First-principles data

Ni2LuYSb2 (No. 115); hybrid DFT (HSE06) (remark: doubtful: it includes the strain energy of another functional's geometry); energy of mixing from LuNiSb and YNiSb in the F-43m structure 1.79 meV/atom